Simulation summary

Within HSE06 on r2SCAN geometries, an O atom (bonded to 3 In and 1 Ga; 2.72 Å from the defect) at an O vacancy (charge 0; the missing O was bonded to 1 In and 2 Ga; nearest metals Ga at 1.6 Å, Ga at 1.6 Å, In at 2.1 Å, Zn at 3.2 Å and In at 3.2 Å) in amorphous phase of In-Ga-Zn-O with 2:1:1 cation stoichiometry (remark: such values missed their lab check; a learned potential made the glass) is found to have a ¹⁷O NMR quadrupolar coupling parameter C_Q of -2.61 MHz.
Within r2SCAN+rVV10//rev-vdW-DF2, the bond scission of adsorbed CH2NC that gives CH2* and CN* on the Si-terminated (111) surface of NiSi2 (remark: not checked against measurements) is found to have a ΔE of reaction with adsorbates at infinite separation of 0.00 eV.
Within HISS, an interstitial O2 molecule in amorphous In-Ga-Zn oxide (In:Ga:Zn = 1:1:4) (remark: a learned potential made the glass; not checked against measurements, and a related check on crystals missed) is found to have a std. dev. of the (0/-2) CTL over sites bordering voids of 0.15 eV, a std. dev. of the (0/-1) CTL over sites bordering voids of 0.21 eV and a std. dev. of the (-1/-2) CTL over sites bordering voids of 0.30 eV.
Within r2SCAN + T-matrix and Boltzmann transport, a Ca(Ga) center in ZB AsGa (charge state -1, free-carrier scattering neglected) (remark: this method missed its lab check on dopants that give free carriers; the defect's scattering is probably a little low) is found to have a defect concentration for a 10% reduction in lattice thermal conductivity at room temperature of 3.4e+18 cm^-3 and a defect concentration for a 50% reduction in lattice thermal conductivity at room temperature of 8.7e+19 cm^-3.
Within PBEsol, Mo [Im-3m, #229] (at a fixed hydrostatic pressure of −2 GPa) is found to have a unit-cell parameter a of 3.138 Å. When Mo (bcc, Im-3m) at ambient pressure is measured, a = 3.15 Å (298 K).
Within r2SCAN, a Zn atom (bonded to 4 O; 3.59 Å from the defect) at an O vacancy (charge +2; the missing O was bonded to 1 In and 3 Zn; nearest metals Zn at 2.0 Å, Zn at 2.0 Å, Zn at 2.3 Å, In at 2.7 Å and In at 3.3 Å) in amorphous In-Zn oxide (In:Zn = 2:1) (remark: not checked against measurements; a learned potential made the glass; without the cell's charged background, about 0.2 eV higher per unit of positive charge; with the core hole its sign may differ) is found to have a Zn 1s binding energy shift in the initial-state approximation, relative to the Zn mean in the pristine film of 0.04 eV and an initial-state Zn 1s core-level binding energy shift relative to the same atom in the defect-free structure of 0.06 eV.
one F atom replacing one O atom in amorphous In-Ga-Zn oxide (In:Ga:Zn atomic ratio 10:1:1) (O site, d(In–O) = 2.07, 2.10, 2.16 Å in the defect-free cell, EF = E_CBM, chemical potentials from ½F2 and ½O2) was studied in r2SCAN (remark: a learned potential made the glass; not checked against measurements; one site in one model; the ion has left its site, so it's more like an interstitial near a neutral vacancy; in a larger cell the conduction band may take its electrons), where its formation energy of the defect in the -1 charge state equals 0.84 eV.
the fragmentation of gaseous As(SiH3)3 into As(SiH3)2 and SiH3⁻ upon electron capture was studied in ωB97M-V//ωB97X-D3(BJ) (remark: not checked against measurements), where its thermochemical onset at 0 K equals 1.44 eV.
the gas-phase ligand exchange Co(CH2CHCH2)(CO)3 + AlH3 → CoH(CO)3 + AlH2(CH2CHCH2) was studied in transition-state theory with Eckart tunneling on PW6B95-D3(BJ)//ωB97X-D3(BJ) (remark: not checked against measurements), where its log10(k∞/cm³ molecule⁻¹ s⁻¹) at 100 °C equals -17.4, its log10(k∞/cm³ molecule⁻¹ s⁻¹) at 200 °C equals -16.5, its log10(k∞/cm³ molecule⁻¹ s⁻¹) at 300 °C equals -15.8 and its log10(k∞/cm³ molecule⁻¹ s⁻¹) at 400 °C equals -15.3.
Within HISS + one-dimensional multiphonon theory with HSE06 coupling, a V(In) center in GaInO4Zn [P2/m, #10] (ordered-cation cell, In site, coordination number 6 (O), d_avg = 2.19 Å, M = 1 μB (q = 0), M = 2 μB (q = -1), metastable at q = 0) (remark: may be a broken-symmetry spin state; one charge is never the lowest (negative U); other routes probably dominate; near or past the s-wave limit, so it only shows fast capture; such values missed their lab check badly, and real capture can be far faster) is found to have a hole capture cross section by direct multiphonon emission at room temperature for the defect in charge state -1 of 4e-14 cm².
Within PBEsol (partly with r2SCAN force constants) + T-matrix and Boltzmann transport, a N(Sb) center in cubic AlSb (neutral charge state) (remark: the same calculation in r2SCAN missed its lab check) is found to have a κ_lat(300 K) at a defect concentration of 1×10¹⁷ cm⁻³ of 40.7 W/m-K, a lattice thermal conductivity at room temperature for a defect concentration of 1 × 10¹⁸ cm⁻³ of 40.0 W/m-K, a lattice thermal conductivity at room temperature for a defect concentration of 1 × 10¹⁹ cm⁻³ of 35.5 W/m-K, a 300 K lattice thermal conductivity at a defect density of 1E20 cm-3 of 21.5 W/m-K and a κL at room temperature with 1 × 10²¹ defects/cm³ of 8.62 W/m-K.
The reaction MoCl5 → MoCl4* + Cl* at a full inhibitor layer of dichlorodimethylsilane (bound by SiMe2Cl2 + H* → SiC2H6Cl* + HCl; 3.6 per nm²) on amorphous Al2O3 surface bearing 7.2 OH groups per nm² (supercell area of 1.11 nm²) was studied in optB88-vdW//r2SCAN+rVV10 (remark: not checked against measurements; a surface atom is drawn up, over an unknown barrier; an inhibitor lifts off the surface, over an unknown barrier; includes a rearrangement of the surface; one patch of a glass that a learned potential made; other bonds change too; the slab has a lower form; the top may be a constrained point on the way into the layer), where its transition-state energy referenced to the reactants at infinite separation equals 2.72 eV and its ΔE‡ shift of the TS level by the inhibitor (inhibited − uninhibited, best site on each) equals 4.30 eV.
a slab model of the orthorhombic Pca21 Hf0.5Zr0.5O2 (001) surface (free-standing, 6 cation layers) (polar axis c, Hf and Zr in alternate planes, 1×2 cell, with 2 × (OH⁻ added on the positive face and H⁺ added on the negative face), doped with 2 Gd for Hf and 1 O vacancy per 53 Å² cell, dopants in the outermost cation layer at the polarization's negative face) was studied in r2SCAN+rVV10 (remark: not checked against measurements), where its doping reaction energy (reactant: bixbyite Gd2O3, by-product: monoclinic HfO2) equals -0.462 eV per Gd.
An O atom (bonded to 1 Ga and 3 Zn; 2.62 Å from the defect) at an O vacancy holding one H (charge -1; as H on metal; the missing O was bonded to 4 Zn; nearest metals Zn at 1.4 Å, Zn at 1.6 Å, Zn at 1.8 Å, Zn at 2.2 Å and Zn at 3.6 Å) in a-GaZnO (Ga:Zn = 1:5) was studied in r2SCAN (remark: such values missed their lab check; a learned potential made the glass; metals trap two of the electrons, and in HSE06 such forms are almost never as stable as charge +1), where its ¹⁷O NMR quadrupolar coupling parameter C_Q equals -3.12 MHz and its ηQ equals 0.32.
Within r2SCAN + T-matrix and Boltzmann transport, a N(C) center in 4H-CSi (4H polytype, C(h) site, q = +1, no phonon-carrier scattering, defect concentration 1×10²⁰ cm⁻³) (remark: this method missed its lab check on dopants that give free carriers; the defect's scattering is probably a little low) is found to have a lattice thermal conductivity perpendicular to the c axis at room temperature of 441 W/m-K and a κL ∥ c at room temperature of 356 W/m-K.
a shorted capacitor of tetragonal (P4mm) BaTiO3 (001) between Pt(001) electrodes (9 cation planes thick, ending in BaO, fcc Pt strained to fit the film, abrupt single-domain model) was studied in r2SCAN+rVV10 (remark: this method missed its lab check; the film is so thin that its interfaces distort its middle; includes any change in the interface's bonding), where its change in electron Schottky barrier height on polarization reversal (P away from minus toward the electrode) equals -0.26 eV, its change in electron barrier height on polarisation reversal (away from the electrode minus towards it, rescaled to a thick film) equals -0.21 eV and its effective screening length equals -0.027 Å.